{"formula": "rutile SnO2", "sg": "P42/mnm", "case": "Ir on Sn's site, charge +1, spin 1, about D2h symmetry, nucleus: Sn with 6 O at 2.05 to 2.15 Å, 3.73 Å from the atom with the most spin, mean of 4 alike", "xc": "HSE", "remark": "the isotropic part lacks core polarization", "principal ¹¹⁹Sn hyperfine value (smallest in size) [MHz]": 1.42, "principal ¹¹⁹Sn hyperfine value (middle in size) [MHz]": 6.88, "principal ¹¹⁹Sn hyperfine value (largest in size) [MHz]": 7.04}